Computed values

Formula; Case; Method; Remark; Surface stress f along the 5.25 Å cell axis (f > 0 for tension) [N/m]; Surface stress f⊥ (perpendicular to the 5.25 Å cell edge, positive for tension) [N/m]; abs. shear surface stress (along the 5.25 Å cell axis) [N/m]
a free-standing (110) film of 10 cation layers cut from monoclinic (P21/c) HfO2; bare; r²SCAN+rVV10; not checked against measurements; -2.34; 1.64; 0.23